O vacancy with added H near the interface of amorphous Al2O3 on β-Ga2O3(-201), 1.1 Å into the amorphous Al2O3 from interface 1
functional: r²SCAN
remark: one site in one model; shallow levels aren't counted; the passivant doesn't stay bonded at the defect; a nearby site is lower; a lower state of another sort isn't counted
stable charge with the Fermi level at the VBM of β-Ga2O3: 3 e
stable charge with the Fermi level at the CBM of β-Ga2O3: 1 e